{"formula": "Ta3Si", "sg": "P42/n", "case": "dilute Sn solute", "xc": "r2SCAN", "solution energy of Sn on the Si site [eV]": 0.70, "ΔH_sol(Sn on Si site) at saturation [eV]": 1.06, "relaxation volume of Sn on the Si site [Å³]": 9.6, "solute–vacancy binding energy of Sn substituting for Si [eV]": 0.16}